crystal & space group & functional & electron effective mass m* [m₀] \\
\hline
CdIn2SiO6 & R-3 & TM & 0.20 \\